First-principles data

According to r2SCAN meta-GGA, 3R-CuGaO₂ (temperature: 300) has a lattice thermal conductivity in its best direction at 300 K by the Boltzmann equation in r2SCAN of 42.83 W/(m K), a mean lattice thermal conductivity with one isotope of each element at 300 K by the Boltzmann equation in r2SCAN of 30.17 W/(m K), a share of the heat-carrying phonons' scattering that is by four-phonon collisions at 300 K by the Boltzmann equation in r2SCAN of 14.4 %, a free path beyond which half of the heat is carried at 300 K by the Boltzmann equation in r2SCAN of 126.1 nm, a lattice thermal conductivity along a at 300 K by the Boltzmann equation in r2SCAN of 23.03 W/(m K) and a lattice thermal conductivity along b at 300 K by the Boltzmann equation in r2SCAN of 23.03 W/(m K).

According to r2SCAN+rVV10, orthorhombic MgSnN₂ has a lattice thermal conductivity in its best direction at 300 K by the Boltzmann equation in r2SCAN of 49.32 W/(m K) and a rise in the lattice thermal conductivity in r2SCAN with dispersion forces at 300 K with one isotope of each element of 11.0 %.

At the r2SCAN meta-GGA level, kesterite Ag₂CdSnSe₄ (temperature: 300) shows a lattice thermal conductivity in its best direction at 300 K by the Boltzmann equation in r2SCAN of 0.59 W/(m K), a mean lattice thermal conductivity with one isotope of each element at 300 K by the Boltzmann equation in r2SCAN of 0.57 W/(m K), a share of the heat-carrying phonons' scattering that is by four-phonon collisions at 300 K by the Boltzmann equation in r2SCAN of 40.6 %, a free path beyond which half of the heat is carried at 300 K by the Boltzmann equation in r2SCAN of 14.9 nm, a lattice thermal conductivity along a at 300 K by the Boltzmann equation in r2SCAN of 0.56 W/(m K) and a lattice thermal conductivity along b at 300 K by the Boltzmann equation in r2SCAN of 0.56 W/(m K).

According to r2SCAN meta-GGA, FeSi-type OsSi (space group P213) (temperature: 300) has a lattice thermal conductivity in its best direction at 300 K by the Boltzmann equation in r2SCAN of 17.08 W/(m K), a mean lattice thermal conductivity with one isotope of each element at 300 K by the Boltzmann equation in r2SCAN of 17.36 W/(m K), a share of the heat-carrying phonons' scattering that is by four-phonon collisions at 300 K by the Boltzmann equation in r2SCAN of 5.0 %, a free path beyond which half of the heat is carried at 300 K by the Boltzmann equation in r2SCAN of 50.5 nm, a lattice thermal conductivity along a at 300 K by the Boltzmann equation in r2SCAN of 17.08 W/(m K) and a lattice thermal conductivity along b at 300 K by the Boltzmann equation in r2SCAN of 17.08 W/(m K).

At the r2SCAN meta-GGA level, AgGaSi2P4 (space group I-4) (temperature: 300, grain: 50) shows a lattice thermal conductivity in its best direction at 300 K by the Boltzmann equation in r2SCAN of 17.11 W/(m K), a mean lattice thermal conductivity with one isotope of each element at 300 K by the Boltzmann equation in r2SCAN of 16.43 W/(m K), a share of the heat-carrying phonons' scattering that is by four-phonon collisions at 300 K by the Boltzmann equation in r2SCAN of 7.4 %, a free path beyond which half of the heat is carried at 300 K by the Boltzmann equation in r2SCAN of 393.8 nm, a lattice thermal conductivity along a at 300 K by the Boltzmann equation in r2SCAN of 17.11 W/(m K) and a lattice thermal conductivity along b at 300 K by the Boltzmann equation in r2SCAN of 17.11 W/(m K).

According to r2SCAN meta-GGA, Ir1 P1 S1 (space group Pmn2₁) (temperature: 300) has a lattice thermal conductivity in its best direction at 300 K by the Boltzmann equation in r2SCAN of 71.10 W/(m K), a mean lattice thermal conductivity with one isotope of each element at 300 K by the Boltzmann equation in r2SCAN of 53.72 W/(m K), a share of the heat-carrying phonons' scattering that is by four-phonon collisions at 300 K by the Boltzmann equation in r2SCAN of 1.9 %, a free path beyond which half of the heat is carried at 300 K by the Boltzmann equation in r2SCAN of 219.5 nm, a lattice thermal conductivity along a at 300 K by the Boltzmann equation in r2SCAN of 71.10 W/(m K) and a lattice thermal conductivity along b at 300 K by the Boltzmann equation in r2SCAN of 42.11 W/(m K).

At the r2SCAN+rVV10 level, ScBeCF (space group R-3m) (temperature: 300) shows a lattice thermal conductivity in its best direction at 300 K by the Boltzmann equation in r2SCAN of 26.63 W/(m K), a mean lattice thermal conductivity with one isotope of each element at 300 K by the Boltzmann equation in r2SCAN of 19.14 W/(m K), a share of the heat-carrying phonons' scattering that is by four-phonon collisions at 300 K by the Boltzmann equation in r2SCAN of 5.8 %, a free path beyond which half of the heat is carried at 300 K by the Boltzmann equation in r2SCAN of 36.4 nm, a lattice thermal conductivity along a at 300 K by the Boltzmann equation in r2SCAN of 26.63 W/(m K) and a lattice thermal conductivity along b at 300 K by the Boltzmann equation in r2SCAN of 26.63 W/(m K).

At the r2SCAN meta-GGA level, Al3 Ga1 N4 (space group R3m) (temperature: 300, grain: 20) shows a lattice thermal conductivity in its best direction at 300 K by the Boltzmann equation in r2SCAN of 168.14 W/(m K), a mean lattice thermal conductivity with one isotope of each element at 300 K by the Boltzmann equation in r2SCAN of 143.07 W/(m K), a share of the heat-carrying phonons' scattering that is by four-phonon collisions at 300 K by the Boltzmann equation in r2SCAN of 1.9 %, a free path beyond which half of the heat is carried at 300 K by the Boltzmann equation in r2SCAN of 153.4 nm, a lattice thermal conductivity along a at 300 K by the Boltzmann equation in r2SCAN of 168.14 W/(m K) and a lattice thermal conductivity along b at 300 K by the Boltzmann equation in r2SCAN of 168.14 W/(m K).

At the r2SCAN+rVV10 level, Si4TeS2 (space group Pmn21) (temperature: 300) shows a lattice thermal conductivity in its best direction at 300 K by the Boltzmann equation in r2SCAN of 17.61 W/(m K), a mean lattice thermal conductivity with one isotope of each element at 300 K by the Boltzmann equation in r2SCAN of 8.98 W/(m K), a share of the heat-carrying phonons' scattering that is by four-phonon collisions at 300 K by the Boltzmann equation in r2SCAN of 8.4 %, a free path beyond which half of the heat is carried at 300 K by the Boltzmann equation in r2SCAN of 25.6 nm, a lattice thermal conductivity along a at 300 K by the Boltzmann equation in r2SCAN of 7.05 W/(m K) and a lattice thermal conductivity along b at 300 K by the Boltzmann equation in r2SCAN of 1.51 W/(m K).

According to r2SCAN+D4, ZrCl2 (space group P63/mmc) (temperature: 300) has a lattice thermal conductivity in its best direction at 300 K by the Boltzmann equation in r2SCAN of 37.44 W/(m K), a mean lattice thermal conductivity with one isotope of each element at 300 K by the Boltzmann equation in r2SCAN of 27.73 W/(m K), a share of the heat-carrying phonons' scattering that is by four-phonon collisions at 300 K by the Boltzmann equation in r2SCAN of 4.5 %, a free path beyond which half of the heat is carried at 300 K by the Boltzmann equation in r2SCAN of 70.8 nm, a lattice thermal conductivity along a at 300 K by the Boltzmann equation in r2SCAN of 37.44 W/(m K) and a lattice thermal conductivity along b at 300 K by the Boltzmann equation in r2SCAN of 37.44 W/(m K).

According to r2SCAN+rVV10, β-InSe (space group P6₃/mmc) has a lattice thermal conductivity in its best direction at 300 K by the Boltzmann equation in r2SCAN of 12.05 W/(m K).

According to r2SCAN meta-GGA, calcite LuBO₃ (space group R3̄c) (temperature: 300) has a lattice thermal conductivity in its best direction at 300 K by the Boltzmann equation in r2SCAN of 9.42 W/(m K), a mean lattice thermal conductivity with one isotope of each element at 300 K by the Boltzmann equation in r2SCAN of 8.99 W/(m K), a share of the heat-carrying phonons' scattering that is by four-phonon collisions at 300 K by the Boltzmann equation in r2SCAN of 5.0 %, a free path beyond which half of the heat is carried at 300 K by the Boltzmann equation in r2SCAN of 51.1 nm, a lattice thermal conductivity along a at 300 K by the Boltzmann equation in r2SCAN of 8.58 W/(m K) and a lattice thermal conductivity along b at 300 K by the Boltzmann equation in r2SCAN of 8.58 W/(m K).

At the r2SCAN meta-GGA level, PdPtS2 (space group P42/m) (temperature: 300) shows a lattice thermal conductivity in its best direction at 300 K by the Boltzmann equation in r2SCAN of 24.42 W/(m K), a mean lattice thermal conductivity with one isotope of each element at 300 K by the Boltzmann equation in r2SCAN of 25.84 W/(m K), a share of the heat-carrying phonons' scattering that is by four-phonon collisions at 300 K by the Boltzmann equation in r2SCAN of 12.6 %, a free path beyond which half of the heat is carried at 300 K by the Boltzmann equation in r2SCAN of 163.6 nm, a lattice thermal conductivity along a at 300 K by the Boltzmann equation in r2SCAN of 23.35 W/(m K) and a lattice thermal conductivity along b at 300 K by the Boltzmann equation in r2SCAN of 23.35 W/(m K).

At the r2SCAN meta-GGA level, Li2Zn2InGaP4 (space group Pmm2) (temperature: 300) shows a lattice thermal conductivity in its best direction at 300 K by the Boltzmann equation in r2SCAN of 12.07 W/(m K), a mean lattice thermal conductivity with one isotope of each element at 300 K by the Boltzmann equation in r2SCAN of 10.81 W/(m K), a share of the heat-carrying phonons' scattering that is by four-phonon collisions at 300 K by the Boltzmann equation in r2SCAN of 7.2 %, a free path beyond which half of the heat is carried at 300 K by the Boltzmann equation in r2SCAN of 163.3 nm, a lattice thermal conductivity along a at 300 K by the Boltzmann equation in r2SCAN of 11.50 W/(m K) and a lattice thermal conductivity along b at 300 K by the Boltzmann equation in r2SCAN of 12.07 W/(m K).

According to r2SCAN+rVV10, Mg2SeS (space group P-4m2) (temperature: 300) has a lattice thermal conductivity in its best direction at 300 K by the Boltzmann equation in r2SCAN of 21.42 W/(m K), a mean lattice thermal conductivity with one isotope of each element at 300 K by the Boltzmann equation in r2SCAN of 21.35 W/(m K), a share of the heat-carrying phonons' scattering that is by four-phonon collisions at 300 K by the Boltzmann equation in r2SCAN of 11.4 %, a free path beyond which half of the heat is carried at 300 K by the Boltzmann equation in r2SCAN of 99.8 nm, a lattice thermal conductivity along a at 300 K by the Boltzmann equation in r2SCAN of 21.42 W/(m K) and a lattice thermal conductivity along b at 300 K by the Boltzmann equation in r2SCAN of 21.42 W/(m K).

According to r2SCAN meta-GGA, Cs2 Ge1 Si1 (space group I4̄c2) (temperature: 300) has a lattice thermal conductivity in its best direction at 300 K by the Boltzmann equation in r2SCAN of 0.32 W/(m K), a mean lattice thermal conductivity with one isotope of each element at 300 K by the Boltzmann equation in r2SCAN of 0.31 W/(m K), a share of the heat-carrying phonons' scattering that is by four-phonon collisions at 300 K by the Boltzmann equation in r2SCAN of 11.0 %, a free path beyond which half of the heat is carried at 300 K by the Boltzmann equation in r2SCAN of 15.9 nm, a lattice thermal conductivity along a at 300 K by the Boltzmann equation in r2SCAN of 0.32 W/(m K) and a lattice thermal conductivity along b at 300 K by the Boltzmann equation in r2SCAN of 0.32 W/(m K).

According to r2SCAN+rVV10, Bi2 Cs5 P1 Sn1 (space group Pnma) (temperature: 300) has a lattice thermal conductivity in its best direction at 300 K by the Boltzmann equation in r2SCAN of 0.32 W/(m K), a mean lattice thermal conductivity with one isotope of each element at 300 K by the Boltzmann equation in r2SCAN of 0.27 W/(m K), a share of the heat-carrying phonons' scattering that is by four-phonon collisions at 300 K by the Boltzmann equation in r2SCAN of 15.6 %, a free path beyond which half of the heat is carried at 300 K by the Boltzmann equation in r2SCAN of 8.2 nm, a lattice thermal conductivity along a at 300 K by the Boltzmann equation in r2SCAN of 0.22 W/(m K) and a lattice thermal conductivity along b at 300 K by the Boltzmann equation in r2SCAN of 0.32 W/(m K).

At the r2SCAN meta-GGA level, wurtzite AlN (space group P63mc) shows a lattice thermal conductivity in its best direction at 300 K by the Boltzmann equation in r2SCAN of 349.45 W/(m K).

According to r2SCAN+D4, SiS (space group Cmc21) (temperature: 300) has a lattice thermal conductivity in its best direction at 300 K by the Boltzmann equation in r2SCAN of 16.46 W/(m K), a mean lattice thermal conductivity with one isotope of each element at 300 K by the Boltzmann equation in r2SCAN of 10.36 W/(m K), a share of the heat-carrying phonons' scattering that is by four-phonon collisions at 300 K by the Boltzmann equation in r2SCAN of 23.9 %, a free path beyond which half of the heat is carried at 300 K by the Boltzmann equation in r2SCAN of 18.0 nm, a lattice thermal conductivity along a at 300 K by the Boltzmann equation in r2SCAN of 16.46 W/(m K) and a lattice thermal conductivity along b at 300 K by the Boltzmann equation in r2SCAN of 0.90 W/(m K).

At the r2SCAN+rVV10 level, S2 Te7 (space group C2) (temperature: 300) shows a lattice thermal conductivity in its best direction at 300 K by the Boltzmann equation in r2SCAN of 1.03 W/(m K), a mean lattice thermal conductivity with one isotope of each element at 300 K by the Boltzmann equation in r2SCAN of 0.71 W/(m K), a share of the heat-carrying phonons' scattering that is by four-phonon collisions at 300 K by the Boltzmann equation in r2SCAN of 12.5 %, a free path beyond which half of the heat is carried at 300 K by the Boltzmann equation in r2SCAN of 12.8 nm, a lattice thermal conductivity along a at 300 K by the Boltzmann equation in r2SCAN of 0.77 W/(m K) and a lattice thermal conductivity along b at 300 K by the Boltzmann equation in r2SCAN of 0.68 W/(m K).

According to r2SCAN+rVV10, Sc1 Si1 Te3 (space group R3̄) (temperature: 300) has a lattice thermal conductivity in its best direction at 300 K by the Boltzmann equation in r2SCAN of 6.51 W/(m K), a mean lattice thermal conductivity with one isotope of each element at 300 K by the Boltzmann equation in r2SCAN of 4.83 W/(m K), a share of the heat-carrying phonons' scattering that is by four-phonon collisions at 300 K by the Boltzmann equation in r2SCAN of 5.6 %, a free path beyond which half of the heat is carried at 300 K by the Boltzmann equation in r2SCAN of 62.5 nm, a lattice thermal conductivity along a at 300 K by the Boltzmann equation in r2SCAN of 6.51 W/(m K) and a lattice thermal conductivity along b at 300 K by the Boltzmann equation in r2SCAN of 6.51 W/(m K).

According to r2SCAN meta-GGA, Ag1 Cu7 P16 (space group P1) (temperature: 300) has a lattice thermal conductivity in its best direction at 300 K by the Boltzmann equation in r2SCAN of 0.93 W/(m K), a mean lattice thermal conductivity with one isotope of each element at 300 K by the Boltzmann equation in r2SCAN of 0.73 W/(m K), a share of the heat-carrying phonons' scattering that is by four-phonon collisions at 300 K by the Boltzmann equation in r2SCAN of 21.0 %, a free path beyond which half of the heat is carried at 300 K by the Boltzmann equation in r2SCAN of 7.1 nm, a lattice thermal conductivity along a at 300 K by the Boltzmann equation in r2SCAN of 0.67 W/(m K) and a lattice thermal conductivity along b at 300 K by the Boltzmann equation in r2SCAN of 0.65 W/(m K).

At the r2SCAN meta-GGA level, AuScO2 (space group R-3m) (temperature: 300) shows a lattice thermal conductivity in its best direction at 300 K by the Boltzmann equation in r2SCAN of 22.42 W/(m K), a mean lattice thermal conductivity with one isotope of each element at 300 K by the Boltzmann equation in r2SCAN of 17.84 W/(m K), a share of the heat-carrying phonons' scattering that is by four-phonon collisions at 300 K by the Boltzmann equation in r2SCAN of 13.2 %, a free path beyond which half of the heat is carried at 300 K by the Boltzmann equation in r2SCAN of 44.5 nm, a lattice thermal conductivity along a at 300 K by the Boltzmann equation in r2SCAN of 15.53 W/(m K) and a lattice thermal conductivity along b at 300 K by the Boltzmann equation in r2SCAN of 15.53 W/(m K).

At the r2SCAN+rVV10 level, Be4 Cd1 Te5 (space group P4̄m2) (temperature: 300) shows a lattice thermal conductivity in its best direction at 300 K by the Boltzmann equation in r2SCAN of 14.08 W/(m K), a mean lattice thermal conductivity with one isotope of each element at 300 K by the Boltzmann equation in r2SCAN of 12.23 W/(m K), a share of the heat-carrying phonons' scattering that is by four-phonon collisions at 300 K by the Boltzmann equation in r2SCAN of 10.6 %, a free path beyond which half of the heat is carried at 300 K by the Boltzmann equation in r2SCAN of 55.0 nm, a lattice thermal conductivity along a at 300 K by the Boltzmann equation in r2SCAN of 14.08 W/(m K) and a lattice thermal conductivity along b at 300 K by the Boltzmann equation in r2SCAN of 14.08 W/(m K).